Crystal	Case	Method	Remark	XPS chemical shift of Al 2p3/2 from the substrate component [eV]
clean (0001) face of Al2O3 in the alpha phase	surface Al atom (bonded to 5 O; 1.6 Å below the adsorbate-free surface's top heavy atom) beside reacted NbCl5 (split into Cl4Nb (on Al and O) and Cl (on Al)), surface concentration Γ = 0.73 nm⁻²	HSE06 ΔSCF on r2SCAN+rVV10 geometries	its lab check passed, but had no case like this; other products may be lower	0.70